Computed values

| formula | case | theory | remark | Br-Al separation at the saddle point (bond formed in the reaction) [Å] | H-F separation at the saddle point (bond formed in the reaction) [Å] | H-Br separation at the saddle point (bond broken in the reaction) [Å] | F-Al separation at the saddle point (bond broken in the reaction) [Å] | lower bound on the magnitude of the transition-state imaginary frequency [cm-1] |
|---|---|---|---|---|---|---|---|---|
| amorphous AlOF | ligand transfer F* + HBr → Br* + HF, which hands Br to a top Al atom (originally bonded to 4 F and 2 O), 1.39 nm² cell | r2SCAN+rVV10 | one site of one small amorphous model; the starting site has a lower form | 2.61 | 1.02 | 1.86 | 3.54 | 44 |